## rock-salt AgF (Fm-3m), +0.75% biaxial strain in the (001) plane
GGA-PBE results
remark: doubtful
near-Fermi-level density of states (DOS, window half-width ≈ 0.2 eV): 0.140 states/eV per atom